α-cristobalite SiO2(101) with 4.9 single silanols per nm², reaction O-ZrI3* + NH3 → O-ZrI2(NH2)* + HI (co-reactant's ligand exchange; following O-H* + ZrI4 → O-ZrI3* + HI; the grafted Zr is bonded to one O and one OH of the surface), 1.63 nm² cell by HSE06-D3(BJ)//r2SCAN+rVV10 -> position of the reacted slab's lowest empty electronic state relative to E_vac after release of any product gas -3.10 eV